Simulation summary

Q: What does HSE06 ΔSCF on r2SCAN+rVV10 geometries give for a surface Ti atom (bonded to 4 O, and to 2 N of the adsorbate; 1.4 Å below the adsorbate-free surface's top heavy atom) beside the adsorbed product of the step OH* + N2H4 → NHNH2* + H2O on hydroxylated (001) face of anatase-phase TiO2 bearing 4.7 terminal OH groups per square nanometer (at a coverage of 0.78/nm²) (remark: the real surface's full reconstruction is left out; the product may have lower forms; less sure for a transition metal in a compound)?
A: The Ti 2p3/2 binding energy shift relative to the substrate peak is -0.94 eV.